DFT results

Crystal, Symmetry, Functional, Average volume per atom [Å^3/atom]
Ba2PaIrO6, Fm-3m, DFT-r2SCAN, 15.0